[the Boltzmann equation for a metal (on r2SCAN's electron-phonon coupling, with PBEsol's spin-orbit correction)] Sc6Sb5Se [C2/m]: conduction-electron mean free path at room temperature calculated with r2SCAN plus any correction for spin-orbit interaction = 15.6 nm, resistivity due to phonon scattering at room temperature, calculated with the r2SCAN functional and any correction for spin-orbit interaction = 20.97 μΩ-cm, ρ(300 K) for 8 nm × 8 nm wire (r2SCAN, SOC-corrected where applicable) = 62.1 μΩ-cm, r2SCAN Drude scattering time τ of electrons at room temperature, including any SOC correction = 24.9 fs, resistivity anisotropy ρ_max/ρ_min = 1.06, electrical resistivity due to phonon scattering at room temperature along the least resistive direction = 20.36 μΩ-cm
[the Boltzmann equation for a metal (on r2SCAN's electron-phonon coupling, with PBEsol's spin-orbit correction)] TaMo7 [P4/mmm]: conduction-electron mean free path at room temperature calculated with r2SCAN plus any correction for spin-orbit interaction = 15.4 nm, resistivity due to phonon scattering at room temperature, calculated with the r2SCAN functional and any correction for spin-orbit interaction = 7.69 μΩ-cm, ρ(300 K) for 8 nm × 8 nm wire (r2SCAN, SOC-corrected where applicable) = 20.8 μΩ-cm, Drude relaxation time at room temperature = 16.9 fs, r2SCAN electrical resistivity anisotropy ratio (max/min, including any SOC correction) = 1.03, phonon-limited resistivity at room temperature along the most conductive direction (r2SCAN, with any spin-orbit correction) = 7.62 μΩ-cm
[phonons alone in r2SCAN, at 300 K] ScNi4P2 [P42/mnm]: conduction-electron mean free path at room temperature calculated with r2SCAN plus any correction for spin-orbit interaction = 4.0 nm, resistivity due to phonon scattering at room temperature, calculated with the r2SCAN functional and any correction for spin-orbit interaction = 44.42 μΩ-cm
[the Boltzmann equation for a metal (on r2SCAN's electron-phonon coupling, with PBEsol's spin-orbit correction)] HfNb3C4 [Pm-3m]: conduction-electron mean free path at room temperature calculated with r2SCAN plus any correction for spin-orbit interaction = 3.7 nm, electron-phonon resistivity ρ_e-ph at room temperature = 25.71 μΩ-cm, ρ(300 K) for 8 nm × 8 nm wire (r2SCAN, SOC-corrected where applicable) = 32.7 μΩ-cm, r2SCAN Drude scattering time τ of electrons at room temperature, including any SOC correction = 4.2 fs, r2SCAN electrical resistivity anisotropy ratio (max/min, including any SOC correction) = 1.00, phonon-limited resistivity at room temperature along the most conductive direction (r2SCAN, with any spin-orbit correction) = 25.71 μΩ-cm
[phonons alone in r2SCAN, at 300 K] Zr3Zn3N [Fd-3m]: conduction-electron mean free path at room temperature calculated with r2SCAN plus any correction for spin-orbit interaction = 3.0 nm, electron-phonon resistivity ρ_e-ph at room temperature = 127.89 μΩ-cm
[the Boltzmann equation for a metal (on r2SCAN's electron-phonon coupling, with PBEsol's spin-orbit correction)] MgNi2Sn2 [Pmmn]: conduction-electron mean free path at room temperature calculated with r2SCAN plus any correction for spin-orbit interaction = 13.4 nm, electron-phonon resistivity ρ_e-ph at room temperature = 11.83 μΩ-cm, ρ(300 K) for 8 nm × 8 nm wire (r2SCAN, SOC-corrected where applicable) = 21.0 μΩ-cm, r2SCAN Drude scattering time τ of electrons at room temperature, including any SOC correction = 15.8 fs, r2SCAN electrical resistivity anisotropy ratio (max/min, including any SOC correction) = 2.17, phonon-limited resistivity at room temperature along the most conductive direction (r2SCAN, with any spin-orbit correction) = 9.56 μΩ-cm
[the Boltzmann equation for a metal (on r2SCAN's electron-phonon coupling, with PBEsol's spin-orbit correction)] Ca2Pt2Ge [C2/c]: conduction-electron mean free path at room temperature calculated with r2SCAN plus any correction for spin-orbit interaction = 4.6 nm, electron-phonon resistivity ρ_e-ph at room temperature = 49.40 μΩ-cm, ρ(300 K) for 8 nm × 8 nm wire (r2SCAN, SOC-corrected where applicable) = 44.2 μΩ-cm, r2SCAN Drude scattering time τ of electrons at room temperature, including any SOC correction = 9.7 fs, r2SCAN electrical resistivity anisotropy ratio (max/min, including any SOC correction) = 5.67, phonon-limited resistivity at room temperature along the most conductive direction (r2SCAN, with any spin-orbit correction) = 22.65 μΩ-cm
[phonons alone in r2SCAN, at 300 K] CoPdP [P4/nmm]: conduction-electron mean free path at room temperature calculated with r2SCAN plus any correction for spin-orbit interaction = 16.7 nm, resistivity due to phonon scattering at room temperature, calculated with the r2SCAN functional and any correction for spin-orbit interaction = 24.11 μΩ-cm
[the Boltzmann equation for a metal (on r2SCAN's electron-phonon coupling, with PBEsol's spin-orbit correction)] TaZn2Ga [P4/mmm]: conduction-electron mean free path at room temperature calculated with r2SCAN plus any correction for spin-orbit interaction = 24.8 nm, electron-phonon resistivity ρ_e-ph at room temperature = 7.08 μΩ-cm, ρ(300 K) for 8 nm × 8 nm wire (r2SCAN, SOC-corrected where applicable) = 27.7 μΩ-cm, r2SCAN Drude scattering time τ of electrons at room temperature, including any SOC correction = 24.7 fs, r2SCAN electrical resistivity anisotropy ratio (max/min, including any SOC correction) = 1.12, phonon-limited resistivity at room temperature along the most conductive direction (r2SCAN, with any spin-orbit correction) = 6.82 μΩ-cm
[the Boltzmann equation for a metal (on r2SCAN's electron-phonon coupling, with PBEsol's spin-orbit correction)] Zr5CSb3 [P63/mcm]: conduction-electron mean free path at room temperature calculated with r2SCAN plus any correction for spin-orbit interaction = 1.9 nm, electron-phonon resistivity ρ_e-ph at room temperature = 183.37 μΩ-cm, ρ(300 K) for 8 nm × 8 nm wire (r2SCAN, SOC-corrected where applicable) = 126.8 μΩ-cm, r2SCAN Drude scattering time τ of electrons at room temperature, including any SOC correction = 6.4 fs, r2SCAN electrical resistivity anisotropy ratio (max/min, including any SOC correction) = 2.42, phonon-limited resistivity at room temperature along the most conductive direction (r2SCAN, with any spin-orbit correction) = 111.60 μΩ-cm
[the Boltzmann equation for a metal (on r2SCAN's electron-phonon coupling, with PBEsol's spin-orbit correction)] ScHf3N [Pmn21]: conduction-electron mean free path at room temperature calculated with r2SCAN plus any correction for spin-orbit interaction = 2.5 nm, electron-phonon resistivity ρ_e-ph at room temperature = 126.21 μΩ-cm, ρ(300 K) for 8 nm × 8 nm wire (r2SCAN, SOC-corrected where applicable) = 107.4 μΩ-cm, r2SCAN Drude scattering time τ of electrons at room temperature, including any SOC correction = 11.9 fs, r2SCAN electrical resistivity anisotropy ratio (max/min, including any SOC correction) = 2.24, phonon-limited resistivity at room temperature along the most conductive direction (r2SCAN, with any spin-orbit correction) = 88.40 μΩ-cm
[phonons alone in r2SCAN, at 300 K] NbV2B4 [Immm]: conduction-electron mean free path at room temperature calculated with r2SCAN plus any correction for spin-orbit interaction = 9.0 nm, electron-phonon resistivity ρ_e-ph at room temperature = 13.02 μΩ-cm